Task: estimate the DFT-HSE06 result for a Si dangling bond (backed by two Si and one O) near the interface of SiO2 on Si(001) (model 3) (0.7 Å into the Si from interface 2, total charge 0, reaction: Si-H → bare Si + H in a nearby bond) (remark: one path at one site in one model; this method missed its lab check).
Answer: forward barrier 2.95 eV, reverse barrier 0.74 eV and reaction energy (final less initial state) 2.21 eV